amorphous LaAlO3, reaction Al-O + CH3OH → Al-OCH3 + H-O of one molecule with one Al-O bond, at one 1.78 Å bond picked for a low transition state and for a low product, with the attacked Al bonded to 4 O, and the leaving O to 3 Al and 1 La at angles of 91°, 92° and 175° to the bond, in the product
functional: r²SCAN+rVV10
remark: a learned potential made the glass; other bonds change too; the attacked bond doesn't fully break
attacked-Al Bader charge: 2.50 e
Bader effective charge of the departing O atom: -1.49 e
Bader charge on the O atom of the molecule: -1.35 e
AIM charge on the hydrogen atom being transferred: 0.62 e